Simulation summary

Compound  Space group  System  Method  Calculated band gap [eV]
IrPtAl<sub>3</sub> (11-20) surface  #156  8.4 Å thin film  DFT-LDA  0.00
CsCrAsPTe7  P1  -  HSEsol  0.76